rhombohedral Mg3TeSe2 (#160) was studied in HSEsol, where its computed least direct gap equals 2.48 eV.
Within r²SCAN+rVV10, rhombohedral Hf3As2Te2 (#166) is found to have a formation energy of -1.06 eV per atom.
Within r²SCAN+U, triclinic LiNiFeV2O8 (#1) is found to have a formation energy of -2.09 eV per atom.
trigonal LuGaTeO6 (#149) was studied in HSE06, where its magnetic moment equals 0.00 μB per atom.
Within r2SCAN, rhombohedral K9Y4Sb7 (#160) is found to have a formation energy of -0.68 eV per atom.
Gd2LuH3S3 (P-6m2) was studied in r2SCAN, where its largest atomic moment equals 6.82 μB, its magnetisation equals 0.00 T and its lead of parallel spins over the best other order equals -3 meV per magnetic atom.
Within r²SCAN+D4, SOCl2 (C2) is found to have a density of 2.07 g/cm³ and an energy above competing phases of 195 meV/atom.
Within r2SCAN, Lu3Ru11B4 (P6/mmm) is found to have a magnetic moment of 0.00 μB per atom.